With PBEsol, we obtain for the (112̄0) surface of trigonal ordered Mg₀.₅Zn₀.₅S₀.₅Se₀.₅ [P3m1] (6.0-Å-thick slab) a surface energy σ of 0.42 J/m2.
Calculations on the (100) surface of orthorhombic LiC [Immm] (7.3-Å-thick slab) with PBE yield an ionization potential (IP) of 5.99 eV.
Calculations on the (100) surface of orthorhombic PdPtSi₂ [Pmn2₁] (3.6-Å-thick slab) with r2SCAN yield a density of states within about 0.2 eV of the Fermi energy of 0.603 states/eV per atom.
With HSE06@PBE, we obtain for a 2D form of tetragonal germanium disulfide (GeS₂) [P4₂/nmc] (3-layer) an ionization potential (IP) of 6.35 eV.
Calculations on monoclinic GaAlIn₃N₂As₃ [Cm] with MACE-MPA-0 (machine-learned potential) yield a ΔE_f of -0.21 eV per atom.
Calculations on the (010) surface of monoclinic ordered Zr₀.₅Ti₀.₅NbN₂ [C2/m] (4.7-Å-thick slab) with PBE yield a density of states within about 0.2 eV of the Fermi energy of 0.665 states/eV per atom.
With LDA, we obtain for a neutral S-on-W antisite defect in trigonal ordered W₀.₅Mo₀.₅S₂ [P3̄m1] (48-atom supercell) a calculated gap between the highest occupied and lowest unoccupied levels of 0.105 eV.
With PBE, we obtain for a vanadium-on-W substitution in orthorhombic ordered W₀.₅Mo₀.₅N [Pmm2] (on 1 of 8 sublattice sites) a cell length a of 2.863 Å, a b-axis lattice constant of 2.856 Å, a c of 4.974 Å, a doped-site bond distance d_avg, averaged over the 6 nearest neighbours of 2.156 Å and an atomic volume change ΔΩ/Ω_0 of -1.044 %.
With rVV10, we obtain for a sheet of GeBi2Te4 [R3m] (1 layer) a cleavage energy E_cl of 0.47 J/m2.
Calculations on orthorhombic NiTiGe [Pnma] with PET-OMat-S (machine-learned potential) yield a ΔE_f of -0.66 eV per atom.
With LDA, we obtain for orthorhombic ordered In₀.₄Ga₀.₄Al₀.₂Sb [C222₁] (remark: doubtful: it includes the strain energy of another functional's geometry) a ΔE_f of -0.12 eV per atom.
With PBEsol, we obtain for a Zn-on-Mg substitution (10-fold site) in rhombohedral BiGaMg₄ [R3̄m] (on 1 of 16 sublattice sites) a density of states within about 0.4 eV of the Fermi energy of 0.178 states/eV per atom.
Calculations on cubic ordered CdTe₀.₇₅Se₀.₁₂₅S₀.₁₂₅ [F4̄3m] with Stillinger-Weber (force field) yield a polycrystalline shear modulus in the Voigt-Reuss-Hill approximation of 22.61 GPa, a Young's modulus E in the Hill approximation of 58.25 GPa, a largest normal-mode wavenumber at the simulation cell's Brillouin-zone center of 327.3 cm⁻¹, a Cd₄Te₃Se–Cd₄Te₃S mixing energy (P4̄3m endmembers as reference) of 0.653 meV/atom, a Voigt-Reuss-Hill Poisson ratio ν_VRH of 0.288 and a longitudinal sound speed in the polycrystalline material of 3.627 km s⁻¹.
Calculations on Cu substituting for Pd (site 3 of 3) in PdSe [P42/m] (1 in 16) with PBE yield an energy of substitution of 0.57 eV.
Calculations on the (110) surface of B2 AlIr [Pm3̄m] (10.6-Å-thick slab) with PBEsol yield a calculated energy gap of 0.00 eV.
With LDA, we obtain for the (0001) surface of beta-silicon nitride (5.8-Å-thick slab) (remark: doubtful: it includes the strain energy of another functional's geometry) a surface energy σ of 3.00 J/m2. As measured, Si3N4 (phase not stated) has a mean surface energy of 1.8 J/m² (clean powder).